Simulation summary

Task: estimate the r2SCAN result for Mo1 O5 Zn3 (Pca21, No. 29).
Answer: cell volume per atom 11.1 Å³ per atom

Task: estimate the r2SCAN result for niobium monofluoride (P21/c, No. 14).
Answer: formation energy per atom -2.02 eV atom⁻¹

Q: What does r2SCAN give for Co2 Ga4 Rh1 (I4/mmm, No. 139)?
A: The magnetic moment is 0.00 μB/atom.

Task: estimate the r2SCAN+rVV10 result for Fe3 Ge1 W2 (P63/mmc, No. 194).
Answer: magnetic moment 1.25 μB/atom

Q: What does r2SCAN give for Mn4OsIr2Ga (Pmm2)?
A: The maximum local moment m_max is 3.69 μB, the μ_0M_s is 0.84 T, the magnitude of the spin polarization at the Fermi level is 24 % and the energy change from FM to the most stable non-FM ordering is -207 meV per magnetic atom.

Q: What does r2SCAN give for Cu1 Ir2 Mg1 Y1 Zn1 (Cm, No. 8)?
A: The cell volume per atom is 16.4 Å³ per atom.

Task: estimate the r2SCAN result for O1 Ru1 Ti2 (Pmm2, No. 25).
Answer: cell volume per atom 12.5 Å³ per atom

Q: What does PBEsol+DMFT at 600 K with a fixed double counting give for VPd2 (Immm) (double counting: fixed, bands: pbesol, kelvin: 600)?
A: The magnetic-ion share of the DMFT DOS at the gap edge where that share is smaller (0 if gapless or if a wide band sets the gap) is 0.00 %.